HSE06 hybrid DFT run on Sr2Au3Zn4Al (C222), Hg substituting for Au (5-fold site), 1 in 9 finished: density of states within about 0.4 eV of the Fermi energy = 0.392 states/eV per atom
rev-vdW-DF2 run on Sn2SiGe3 (I-4m2) finished: density of states within about 0.4 eV of the Fermi energy = 0.072 states/eV per atom
r2SCAN meta-GGA run on Cr23C6 (Fm-3m), point defect Ca_Cr (12-fold site), 1 of 23 replaced finished: density of states within about 0.4 eV of the Fermi energy = 0.772 states/eV per atom
DFT (PBEsol) run on YC2 (C2/m), neutral C vacancy (next to 1 C), 24-atom cell finished: density of states within about 0.4 eV of the Fermi energy = 0.194 states/eV per atom
HSE06 hybrid DFT run on Ba3Al5 (P63/mmc), neutral point defect V_Ba (14-fold site), 32-site supercell finished: density of states within about 0.4 eV of the Fermi energy = 0.408 states/eV per atom
rVV10 run on Ca2LaN2 (R-3m), neutral point defect La_Ca, 35-site supercell finished: density of states within about 0.4 eV of the Fermi energy = 0.255 states/eV per atom
DFT (PBEsol) run on dititanium carbide (Ti2C) (Fd-3m), point defect Y_Ti, Y doping level: 3.12% finished: density of states within about 0.4 eV of the Fermi energy = 0.543 states/eV per atom
HSE06 hybrid DFT run on γ-TiAl (P4/mmm), Ru substituting for Ti, 1 in 16 finished: density of states within about 0.4 eV of the Fermi energy = 0.557 states/eV per atom